{"compound": "Lu3Se4", "space_group": "C2/m", "method": "r²SCAN+rVV10", "majority-minus-minority spin polarisation of the current [%]": 0.00, "Fermi velocity (RMS average) [10⁵ m/s]": 6.95, "smallest principal plasma frequency [eV]": 3.17, "electron mean free path–resistivity product λρ_0 [10⁻¹⁶ Ω m²]": 28.0, "ρλ along the best axis [10⁻¹⁶ Ω m²]": 21.9, "worst-axis ρλ product [10⁻¹⁶ Ω m²]": 34.4}
{"compound": "NaSrHgBi", "space_group": "P4/nmm", "method": "r²SCAN+rVV10", "bulk modulus [GPa]": 28}
{"compound": "DyScRhAg", "space_group": "F-43m", "system": "(110) facet", "method": "PBEsol", "E_surf [J/m2]": 1.17}
{"compound": "Nd2BiN2", "space_group": "I4/mmm", "method": "r²SCAN+rVV10", "remark": "4f moments left out", "total magnetic moment per atom [μB/atom]": 0.35}